{"compound": "TbCr4Al8", "space_group": "I4/mmm, no. 139", "system": "(101)-oriented surface, terminated by half a plane of Al over TbCr2Al2", "method": "r²SCAN", "work function [eV]": 3.99}